Calculations on Zr substituting for V in BaMgAg2V2O8 (P-3) (16.7% Zr) with SOGGA yield a total magnetization of the cell of 1 μ_B and a largest local spin magnetic moment μ_spin of 0.192 μ_B.
With mBJ, we obtain for a Si_O center (next to 1 Mg and 2 Mo) in wolframite-type magnesium molybdate (P2/c, monoclinic) (1 in every 16 substituted) a total magnetization of the cell of 0.000 μ_B and a largest local spin magnetic moment μ_spin of 0.884 μ_B.